Relaxed structures from a DFT study of an O vacancy near the interface of orthorhombic HfO2(100) on amorphous SiO2

They can include metastable forms and reference structures, such as a clean host or a free molecule. Learned potentials proposed many of the starting structures, and made any amorphous part.

A periodic cell (Hf50O173Si37, charge +2), relaxed in r2SCAN:
260
Lattice="11.2608 0 0 0.0512 11.2991 0 0 0 25.829" pbc="T T T"
O 9.648 7.966 0.014
O 6.787 1.019 0.074
O 2.867 6 0.192
O 4.929 7.611 0.181
O 7.223 8.823 0.193
O 9.326 1.921 0.329
O 0.349 6.755 0.33
O 4.865 4.12 0.416
O 2.474 10.914 0.439
Hf 2.418 1.824 0.978
Hf 9.091 4.114 0.997
Hf 1.098 4.956 1.01
Hf 11.272 8.573 1.185
Hf 3.565 9.31 1.168
Hf 4.635 5.856 1.295
Hf 6.841 10.662 1.258
Hf 10.459 0.596 1.44
Hf 5.899 2.779 1.359
Hf 8.191 7.387 1.404
O 8.797 10.679 1.718
O 4.251 1.57 1.765
O 10.886 3.678 1.865
O 6.563 6.178 1.88
O 1.868 8.395 1.901
O 0.983 1.075 2.444
O 7.694 3.301 2.432
O 2.038 3.375 2.44
O 5.338 10.034 2.404
O 8.867 5.585 2.582
O 9.907 7.89 2.551
O 6.497 0.996 2.692
O 3.235 5.543 2.668
O 4.177 7.853 2.652
O 11.03 10.177 2.661
O 0.738 6.078 2.944
O 5.312 3.966 3.025
O 7.49 8.648 2.962
O 3.049 10.636 3.024
O 9.795 1.588 3.116
Hf 4.636 0.496 3.61
Hf 0.282 2.822 3.634
Hf 2.44 7.273 3.629
Hf 7.05 5.08 3.657
Hf 9.273 9.645 3.711
Hf 7.945 1.79 4.022
Hf 3.442 4.035 4.027
Hf 10.281 6.267 4.024
Hf 5.656 8.539 3.974
Hf 1.289 10.812 3.988
O 3.498 1.932 4.448
O 10.314 4.2 4.521
O 5.821 6.478 4.483
O 1.263 8.726 4.502
O 8.08 11.032 4.514
O 0.528 1.261 5.019
O 9.542 8.061 5.045
O 5.061 10.297 5.019
O 7.287 3.538 5.058
O 2.751 5.781 5.12
O 1.689 3.512 5.222
O 8.453 5.789 5.205
O 3.939 8.029 5.244
O 10.694 10.321 5.244
O 6.162 1.275 5.287
O 4.673 4.224 5.723
O 0.186 6.487 5.73
O 6.936 8.768 5.682
O 2.471 11.018 5.723
O 9.14 1.997 5.759
Hf 2.313 1.769 6.276
Hf 9.085 4.054 6.291
Hf 4.567 6.303 6.279
Hf 0.091 8.58 6.263
Hf 6.841 10.835 6.271
Hf 10.339 0.607 6.606
Hf 8.1 7.379 6.592
Hf 3.655 9.617 6.613
Hf 5.853 2.846 6.658
Hf 1.371 5.09 6.663
O 6.413 6.179 7.111
O 1.928 8.491 7.133
O 4.13 1.706 7.18
O 10.912 3.925 7.167
O 8.657 10.756 7.155
O 0.849 1.107 7.59
O 9.881 7.908 7.632
O 5.416 10.176 7.644
O 7.627 3.402 7.713
O 3.163 5.611 7.688
O 8.767 5.64 7.823
O 4.281 7.915 7.846
O 11.018 10.148 7.802
O 6.521 1.126 7.938
O 2 3.349 7.928
O 7.514 8.496 8.34
O 9.755 1.705 8.428
O 5.253 3.905 8.43
O 0.78 6.21 8.352
O 3.087 10.748 8.373
Hf 4.742 0.615 8.942
Hf 0.198 2.845 8.939
Hf 6.937 5.178 8.899
Hf 2.514 7.373 8.868
Hf 9.208 9.678 8.861
Hf 1.237 10.761 9.137
Hf 10.182 6.383 9.173
Hf 7.911 1.899 9.33
Hf 3.431 3.994 9.344
Hf 5.694 8.643 9.282
O 5.679 6.542 9.684
O 1.226 8.703 9.656
O 10.297 4.309 9.825
O 8.239 11.186 9.938
O 3.524 1.917 9.98
O 0.638 1.193 10.107
O 2.729 5.785 10.249
O 9.575 8.121 10.227
O 5.143 10.405 10.244
O 10.68 10.317 10.334
O 7.282 3.684 10.405
O 8.389 5.936 10.377
O 3.877 8.141 10.525
O 6.166 1.432 10.589
O 1.609 3.498 10.631
O 11.27 6.524 11.021
O 6.974 8.887 10.963
O 9.116 2.176 11.142
O 4.641 4.255 11.061
O 2.269 10.787 11.109
Hf 4.455 6.352 11.43
Hf 0.148 8.617 11.426
Hf 2.183 1.521 11.504
Hf 9.026 4.241 11.471
Hf 9.972 0.391 11.646
Hf 6.74 10.901 11.629
Hf 1.234 5.226 11.833
Hf 8.224 7.521 11.828
Hf 5.915 3.023 12.09
O 6.377 6.312 12.15
O 1.833 8.193 12.31
Hf 3.372 9.449 12.268
O 10.821 3.95 12.515
O 0.29 1.446 12.615
O 8.472 10.992 12.561
O 3.02 5.738 12.82
O 9.877 8.161 12.889
O 11.01 10.283 12.908
O 3.489 0.964 12.958
O 8.786 5.773 12.955
O 6.125 1.234 13.089
O 5.205 10.318 13.056
O 7.477 3.768 13.232
O 4.612 7.69 13.152
O 1.904 3.209 13.288
Si 0.284 2.834 13.411
O 4.552 3.351 13.6
Si 6.095 7.181 13.559
O 7.297 8.212 13.559
Si 4.829 0.478 13.735
O 0.804 5.793 13.77
Si 10.33 9.278 13.992
Si 7.82 5.138 14.112
O 2.761 9.823 14.164
Si 2.289 6.049 14.301
Si 3.171 3.441 14.389
O 6.468 5.955 14.61
O 0.326 8.721 14.84
O 10.989 2.649 14.881
Si 1.922 8.855 15.116
O 9.229 9.694 15.125
O 2.884 4.817 15.181
O 2.561 7.369 15.166
O 4.861 0.665 15.379
O 2.886 2.284 15.526
O 8.726 5.057 15.457
O 0.44 0.302 16.044
Si 11.02 1.746 16.207
Si 4.207 1.817 16.317
O 9.543 7.447 16.4
O 5.043 3.226 16.451
O 9.465 1.507 16.63
Si 9.222 9.023 16.605
Si 9.421 5.864 16.671
O 1.864 9.427 16.668
O 10.784 5.058 17.045
O 7.519 3.268 17.07
Si 0.658 10.39 17.108
O 0.502 2.618 17.353
O 7.769 9.214 17.416
O 10.463 9.721 17.437
Si 6.079 3.814 17.525
Si 8.593 2.281 17.73
O 4.001 1.346 17.907
O 6.115 5.383 17.933
Si 10.993 3.836 18.09
O 8.648 5.789 18.091
O 7.728 1.162 18.542
O 1.245 11.115 18.491
O 9.601 3.161 18.645
Si 6.903 9.017 18.79
O 5.708 3.072 18.932
Si 7.303 5.971 18.908
O 5.23 9.15 19.039
Si 4.573 2.018 19.264
O 0.599 4.321 19.337
O 7.132 7.524 19.32
O 1.422 6.848 19.748
O 7.421 10.198 19.806
Si 7.242 0.488 19.882
Si 1.29 10.56 19.958
O 0.318 9.296 20.111
O 5.49 0.843 20.156
O 7.423 5.149 20.287
O 2.725 9.26 20.328
O 3.554 2.535 20.398
Si 1.161 5.35 20.395
Si 4.474 8.995 20.479
Si 1.352 8.167 20.634
O 2.593 4.894 20.908
O 1.171 0.334 21.111
O 7.947 1.146 21.154
O 5.089 4.43 21.165
O 4.684 7.628 21.291
Si 3.644 3.841 21.456
O 5.053 10.096 21.513
Si 6.58 4.798 21.611
O 0.17 5.519 21.655
Si 4.891 0.359 21.795
O 3.403 0.624 22.2
O 1.03 7.918 22.165
O 7.245 3.487 22.291
Si 7.363 1.902 22.473
Si 1.823 0.708 22.572
O 6.435 6.08 22.58
O 5.907 1.175 22.699
Si 5.26 7.179 22.795
Si 0.419 6.554 22.886
O 3.49 3.613 23.041
O 1.445 2.186 23.069
O 4.013 6.643 23.625
O 5.939 8.403 23.625
O 1.447 10.894 23.649
O 8.28 1.575 23.738
O 10.309 6.712 23.683
O 1.599 6.149 23.87
Si 2.547 2.852 24.148
Si 2.786 6.945 24.693
O 3.295 1.667 24.91
O 2.617 8.479 25.142
Si 5.809 8.701 25.211
Si 1.213 11.046 25.248
Si 7.976 1.929 25.283
Si 10.137 6.409 25.293
O 1.913 3.57 25.488
O 10.648 4.768 25.534
O 7.428 3.406 25.638
O 0.619 1.214 25.729
O 5.159 10.115 25.653
O 8.595 5.868 25.817
O 11.211 10.192 25.807

A periodic cell (Hf50O173Si37, charge +1, net moment 1 μB), relaxed in r2SCAN:
260
Lattice="11.2608 0 0 0.0512 11.2991 0 0 0 25.829" pbc="T T T"
O 9.659 7.968 0.012
O 11.209 10.212 0
O 6.748 1.069 0.117
O 2.89 6.02 0.112
O 4.955 7.644 0.211
O 9.314 1.913 0.302
O 0.374 6.771 0.303
O 7.258 8.852 0.279
O 4.874 4.14 0.405
O 2.479 10.928 0.408
Hf 2.42 1.836 0.954
Hf 9.1 4.117 0.975
Hf 1.124 4.974 0.984
Hf 3.57 9.308 1.116
Hf 11.271 8.576 1.18
Hf 5.894 2.795 1.349
Hf 4.625 5.875 1.274
Hf 6.831 10.697 1.267
Hf 10.457 0.607 1.434
Hf 8.209 7.38 1.414
O 8.784 10.705 1.741
O 4.247 1.59 1.769
O 10.895 3.694 1.851
O 6.561 6.184 1.873
O 1.874 8.413 1.881
O 0.973 1.087 2.441
O 7.684 3.317 2.417
O 2.038 3.379 2.437
O 5.335 10.046 2.398
O 3.193 5.556 2.618
O 8.868 5.587 2.584
O 4.171 7.864 2.649
O 9.91 7.902 2.554
O 6.483 1.015 2.713
O 11.022 10.188 2.662
O 0.726 6.107 2.938
O 5.296 3.996 3.021
O 7.498 8.63 3
O 3.04 10.662 3.022
O 9.787 1.614 3.109
Hf 4.616 0.512 3.606
Hf 0.276 2.839 3.62
Hf 7.04 5.097 3.646
Hf 2.43 7.296 3.613
Hf 9.262 9.66 3.71
Hf 7.938 1.808 4.018
Hf 3.43 4.056 4.006
Hf 10.276 6.28 4.021
Hf 5.65 8.553 3.967
Hf 1.281 10.831 3.979
O 3.493 1.958 4.45
O 10.309 4.216 4.52
O 5.808 6.491 4.48
O 1.256 8.742 4.495
O 8.075 11.05 4.521
O 0.519 1.28 5.013
O 7.277 3.555 5.049
O 9.536 8.076 5.048
O 5.054 10.315 5.014
O 2.749 5.799 5.098
O 1.68 3.534 5.217
O 8.441 5.806 5.205
O 3.93 8.049 5.245
O 10.686 10.338 5.245
O 6.157 1.294 5.299
O 4.659 4.242 5.72
O 0.182 6.506 5.728
O 6.921 8.786 5.691
O 2.465 11.04 5.72
O 9.132 2.017 5.758
Hf 2.301 1.791 6.27
Hf 9.072 4.073 6.287
Hf 4.556 6.32 6.271
Hf 0.08 8.598 6.26
Hf 6.829 10.853 6.272
Hf 10.329 0.626 6.602
Hf 8.089 7.397 6.59
Hf 3.646 9.636 6.609
Hf 5.838 2.866 6.655
Hf 1.362 5.108 6.655
O 6.397 6.199 7.11
O 1.916 8.515 7.132
O 4.116 1.726 7.18
O 10.901 3.949 7.164
O 8.645 10.778 7.159
O 0.836 1.128 7.581
O 9.868 7.927 7.63
O 5.4 10.198 7.642
O 7.61 3.423 7.708
O 3.147 5.635 7.681
O 8.749 5.66 7.822
O 4.267 7.938 7.849
O 11.005 10.167 7.802
O 6.507 1.146 7.945
O 1.987 3.37 7.927
O 0.766 6.23 8.348
O 7.499 8.516 8.342
O 9.741 1.727 8.426
O 5.234 3.927 8.43
O 3.074 10.77 8.375
Hf 4.728 0.64 8.943
Hf 0.183 2.867 8.937
Hf 6.915 5.198 8.898
Hf 2.501 7.396 8.869
Hf 9.193 9.698 8.861
Hf 1.226 10.777 9.137
Hf 10.169 6.397 9.169
Hf 7.897 1.918 9.333
Hf 3.411 4.018 9.348
Hf 5.676 8.665 9.287
O 5.66 6.564 9.688
O 1.209 8.721 9.654
O 10.268 4.324 9.814
O 8.232 11.208 9.948
O 3.514 1.942 9.987
O 0.639 1.213 10.09
O 9.555 8.136 10.219
O 5.139 10.432 10.235
O 2.71 5.812 10.25
O 10.665 10.338 10.333
O 7.258 3.702 10.398
O 8.367 5.952 10.377
O 3.86 8.172 10.537
O 6.151 1.452 10.596
O 1.595 3.523 10.632
O 11.254 6.539 11.012
O 6.955 8.91 10.967
O 9.1 2.197 11.142
O 4.612 4.285 11.065
O 2.25 10.801 11.123
Hf 4.425 6.385 11.44
Hf 0.122 8.635 11.421
Hf 2.163 1.538 11.506
Hf 9 4.26 11.469
Hf 9.935 0.402 11.648
Hf 6.703 10.922 11.644
Hf 1.217 5.254 11.848
Hf 8.194 7.53 11.825
Hf 5.88 3.046 12.091
O 6.343 6.325 12.156
O 1.802 8.207 12.314
Hf 3.324 9.47 12.33
O 10.805 3.979 12.486
O 0.272 1.464 12.587
O 8.433 11.025 12.572
O 2.991 5.788 12.838
O 9.857 8.155 12.861
O 10.962 10.286 12.907
O 3.451 0.982 12.973
O 8.755 5.779 12.963
O 6.086 1.262 13.093
O 5.17 10.348 13.081
O 7.444 3.777 13.215
O 4.59 7.714 13.177
O 1.861 3.242 13.303
Si 0.242 2.851 13.391
O 7.272 8.225 13.548
O 4.51 3.381 13.601
Si 6.075 7.192 13.57
Si 4.795 0.516 13.758
O 0.774 5.829 13.775
Si 10.287 9.265 13.985
Si 7.798 5.129 14.122
O 2.698 9.841 14.213
Si 2.251 6.105 14.326
Si 3.133 3.48 14.401
O 6.46 5.968 14.617
O 10.847 2.65 14.81
O 0.272 8.707 14.837
O 9.135 9.61 15.075
O 2.856 4.863 15.185
O 2.496 7.417 15.22
Si 1.843 8.908 15.198
O 4.828 0.724 15.395
O 2.848 2.322 15.53
O 8.695 4.973 15.458
O 0.216 0.248 15.886
Si 10.88 1.72 16.125
Si 4.152 1.858 16.352
O 9.444 7.35 16.39
O 4.966 3.276 16.532
O 9.33 1.503 16.568
Si 9.108 8.93 16.553
Si 9.387 5.77 16.691
O 1.709 9.539 16.721
O 10.773 5.002 17.045
O 7.439 3.242 17.119
Si 0.425 10.459 17.103
O 0.426 2.577 17.235
O 7.649 9.112 17.318
O 10.296 9.658 17.394
Si 6.024 3.796 17.629
Si 8.518 2.235 17.74
O 3.923 1.349 17.916
Si 10.963 3.752 18.073
O 6.1 5.347 18.097
O 8.64 5.602 18.11
O 0.643 0.113 18.404
O 7.665 1.113 18.554
O 9.574 3.07 18.633
Si 6.943 8.882 18.77
O 5.673 2.985 18.999
Si 7.365 5.887 19.014
O 5.315 8.875 19.049
Si 4.517 1.938 19.306
O 0.566 4.17 19.347
O 7.399 7.46 19.339
O 1.179 6.749 19.648
O 7.431 10.105 19.739
Si 1.354 10.917 19.791
Si 7.179 0.374 19.862
O 0.796 9.39 19.856
O 5.408 0.702 20.131
O 7.466 5.101 20.418
Si 1.084 5.288 20.356
O 3.547 2.519 20.451
Si 1.485 8.095 20.497
O 3.079 8.401 20.492
Si 4.659 8.629 20.536
O 2.57 4.903 20.827
O 0.854 0.455 21.124
O 7.865 0.96 21.175
O 5.066 4.497 21.177
O 5.34 7.408 21.331
Si 3.621 3.879 21.433
O 5.026 9.9 21.503
Si 4.769 0.149 21.746
Si 6.573 4.674 21.695
O 0.169 5.41 21.684
O 0.827 7.926 21.964
O 3.268 0.462 22.095
O 7.104 3.259 22.252
Si 1.693 0.695 22.493
Si 7.233 1.688 22.477
O 5.784 0.952 22.688
Si 0.389 6.589 22.789
O 6.541 5.773 22.882
Si 5.513 7.032 22.905
O 3.459 3.662 23.027
O 1.456 2.178 23.078
O 4.099 6.723 23.596
O 1.368 10.909 23.635
O 10.312 6.707 23.666
O 6.186 8.268 23.725
O 8.173 1.444 23.752
O 1.63 6.295 23.761
Si 2.554 2.854 24.124
Si 2.83 6.99 24.619
O 3.328 1.702 24.916
O 2.676 8.513 25.131
Si 5.884 8.695 25.244
Si 1.2 11.064 25.228
Si 7.951 1.928 25.27
Si 10.156 6.416 25.267
O 1.915 3.578 25.476
O 10.664 4.779 25.526
O 7.442 3.422 25.609
O 5.212 10.118 25.619
O 0.617 1.23 25.732
O 8.612 5.876 25.818

A periodic cell (Hf50O173Si37, charge +1, net moment 1 μB), relaxed in r2SCAN:
260
Lattice="11.2608 0 0 0.0512 11.2991 0 0 0 25.829" pbc="T T T"
O 9.643 7.979 0.007
O 6.737 1.058 0.115
O 2.866 6.015 0.164
O 4.934 7.637 0.201
O 7.233 8.841 0.238
O 9.303 1.909 0.284
O 0.34 6.761 0.323
O 4.858 4.134 0.414
O 2.471 10.927 0.406
Hf 2.417 1.837 0.939
Hf 9.081 4.12 0.963
Hf 1.093 4.953 0.956
Hf 3.555 9.307 1.123
Hf 11.262 8.583 1.172
Hf 4.623 5.872 1.282
Hf 6.824 10.681 1.259
Hf 10.45 0.609 1.42
Hf 5.885 2.789 1.354
Hf 8.196 7.388 1.403
O 8.781 10.699 1.723
O 4.237 1.583 1.764
O 10.875 3.682 1.836
O 6.556 6.184 1.871
O 1.858 8.411 1.89
O 0.971 1.089 2.429
O 7.684 3.313 2.413
O 2.03 3.391 2.416
O 5.327 10.045 2.397
O 9.903 7.901 2.546
O 8.863 5.589 2.571
O 4.161 7.871 2.645
O 6.479 1.009 2.706
O 3.232 5.56 2.661
O 11.016 10.191 2.653
O 0.731 6.089 2.938
O 5.303 3.974 3.029
O 7.486 8.643 2.977
O 3.033 10.655 3.017
O 9.782 1.606 3.1
Hf 4.612 0.508 3.6
Hf 0.274 2.837 3.607
Hf 7.039 5.092 3.643
Hf 2.423 7.287 3.612
Hf 9.258 9.659 3.702
Hf 7.934 1.804 4.01
Hf 3.429 4.051 4.013
Hf 10.276 6.275 4.01
Hf 5.642 8.551 3.962
Hf 1.274 10.829 3.972
O 3.482 1.949 4.443
O 10.302 4.209 4.508
O 5.807 6.489 4.475
O 1.25 8.74 4.494
O 8.07 11.046 4.513
O 0.513 1.278 5.004
O 7.275 3.551 5.047
O 9.53 8.074 5.039
O 5.047 10.311 5.01
O 2.738 5.797 5.112
O 1.674 3.53 5.209
O 8.439 5.802 5.196
O 3.927 8.044 5.24
O 10.68 10.336 5.238
O 6.151 1.29 5.29
O 4.655 4.239 5.719
O 0.172 6.501 5.724
O 6.919 8.783 5.681
O 2.455 11.035 5.715
O 9.127 2.012 5.752
Hf 2.296 1.786 6.264
Hf 9.07 4.068 6.279
Hf 4.551 6.318 6.269
Hf 0.075 8.594 6.253
Hf 6.825 10.849 6.264
Hf 10.325 0.622 6.595
Hf 5.837 2.861 6.649
Hf 8.086 7.393 6.582
Hf 3.639 9.633 6.603
Hf 1.358 5.105 6.653
O 6.395 6.194 7.103
O 1.911 8.508 7.126
O 4.111 1.722 7.172
O 10.896 3.942 7.158
O 8.641 10.773 7.15
O 0.831 1.124 7.577
O 9.864 7.923 7.624
O 5.396 10.194 7.635
O 7.609 3.419 7.702
O 3.146 5.628 7.683
O 8.748 5.655 7.816
O 4.263 7.933 7.841
O 11.001 10.163 7.796
O 6.503 1.142 7.935
O 1.983 3.365 7.92
O 0.762 6.226 8.344
O 7.496 8.512 8.333
O 9.738 1.722 8.42
O 5.233 3.92 8.424
O 3.068 10.764 8.368
Hf 4.723 0.635 8.935
Hf 0.18 2.862 8.931
Hf 6.915 5.194 8.891
Hf 2.497 7.392 8.864
Hf 9.189 9.694 8.854
Hf 1.22 10.774 9.132
Hf 10.165 6.394 9.165
Hf 7.894 1.913 9.324
Hf 3.409 4.015 9.339
Hf 5.674 8.661 9.277
O 1.204 8.717 9.649
O 5.658 6.559 9.678
O 10.27 4.32 9.813
O 8.223 11.202 9.934
O 3.508 1.937 9.978
O 0.628 1.209 10.091
O 2.705 5.807 10.245
O 9.554 8.133 10.216
O 5.135 10.427 10.227
O 10.66 10.334 10.329
O 7.26 3.698 10.392
O 8.367 5.948 10.371
O 3.857 8.166 10.525
O 6.146 1.449 10.583
O 1.589 3.518 10.624
O 11.249 6.533 11.011
O 6.954 8.905 10.957
O 9.097 2.191 11.135
O 4.614 4.281 11.053
O 2.246 10.799 11.114
Hf 4.424 6.379 11.429
Hf 0.12 8.631 11.418
Hf 2.159 1.536 11.499
Hf 9.001 4.254 11.466
Hf 9.943 0.401 11.645
Hf 6.707 10.918 11.629
Hf 1.213 5.245 11.841
Hf 8.197 7.529 11.821
Hf 5.882 3.041 12.078
O 6.344 6.328 12.145
O 1.803 8.203 12.305
Hf 3.326 9.466 12.313
O 10.798 3.967 12.503
O 0.271 1.462 12.596
O 8.438 11.017 12.558
O 2.992 5.778 12.826
O 9.857 8.157 12.866
O 10.97 10.285 12.903
O 3.456 0.978 12.958
O 8.753 5.779 12.954
O 6.091 1.255 13.08
O 5.174 10.341 13.063
O 7.443 3.776 13.208
O 4.586 7.712 13.162
O 1.87 3.238 13.287
Si 0.252 2.846 13.405
O 7.271 8.225 13.544
O 4.518 3.377 13.586
Si 6.071 7.193 13.559
Si 4.8 0.506 13.741
O 0.777 5.821 13.77
Si 10.298 9.267 13.986
Si 7.79 5.132 14.11
O 2.709 9.837 14.198
Si 2.257 6.095 14.314
Si 3.141 3.476 14.386
O 6.447 5.966 14.603
O 0.287 8.711 14.834
O 10.916 2.643 14.851
O 9.156 9.633 15.083
O 2.864 4.855 15.175
O 2.513 7.407 15.2
Si 1.863 8.898 15.184
O 4.83 0.706 15.377
O 8.683 4.99 15.45
O 2.857 2.317 15.513
O 0.316 0.264 15.961
Si 10.948 1.725 16.176
Si 4.164 1.849 16.327
O 9.464 7.368 16.365
O 5.001 3.256 16.485
O 9.393 1.498 16.605
Si 9.135 8.946 16.559
Si 9.388 5.79 16.671
O 1.759 9.5 16.718
O 10.764 5.002 17.014
O 7.474 3.243 17.103
Si 0.507 10.433 17.14
O 0.463 2.59 17.302
O 7.68 9.122 17.343
O 10.344 9.658 17.391
Si 6.047 3.795 17.584
Si 8.55 2.245 17.747
O 3.926 1.358 17.892
O 6.112 5.352 18.029
Si 10.971 3.792 18.084
O 8.649 5.663 18.101
O 0.796 11.276 18.507
O 7.68 1.13 18.553
O 9.586 3.102 18.647
Si 6.915 8.911 18.773
O 5.676 3.008 18.962
Si 7.346 5.905 18.977
O 5.28 8.947 19.027
Si 4.511 1.973 19.272
O 0.56 4.283 19.335
O 7.309 7.47 19.347
O 1.23 6.855 19.691
O 7.415 10.129 19.746
Si 7.167 0.401 19.857
Si 0.111 10.922 19.947
O 5.394 0.738 20.103
O 0.359 9.326 20.062
O 3.527 2.553 20.401
O 7.447 5.098 20.369
Si 1.097 5.38 20.357
O 2.94 8.778 20.364
Si 1.414 8.224 20.546
Si 4.548 8.751 20.49
O 2.563 4.943 20.836
O 5.051 4.5 21.144
O 0.771 0.44 21.154
O 7.823 1.01 21.175
O 5.062 7.457 21.3
Si 3.604 3.891 21.409
O 5.046 9.956 21.487
Si 4.744 0.203 21.714
Si 6.553 4.715 21.656
O 0.161 5.483 21.671
O 3.219 0.466 21.984
O 1.001 7.931 22.083
O 7.098 3.328 22.272
Si 1.666 0.678 22.465
Si 7.19 1.749 22.472
O 5.722 1.043 22.664
O 6.495 5.88 22.774
Si 0.421 6.599 22.827
Si 5.399 7.078 22.853
O 3.451 3.645 22.999
O 1.446 2.162 23.059
O 4.052 6.681 23.623
O 1.393 10.897 23.628
O 8.13 1.463 23.739
O 10.321 6.745 23.667
O 6.076 8.314 23.676
O 1.6 6.206 23.839
Si 2.543 2.842 24.099
Si 2.798 6.962 24.655
O 3.321 1.696 24.898
O 2.635 8.491 25.144
Si 5.844 8.697 25.221
Si 1.2 11.062 25.217
Si 7.931 1.925 25.265
Si 10.138 6.425 25.261
O 1.904 3.572 25.45
O 10.64 4.776 25.503
O 7.421 3.418 25.611
O 5.181 10.117 25.625
O 0.613 1.229 25.718
O 8.595 5.882 25.805
O 11.203 10.214 25.814
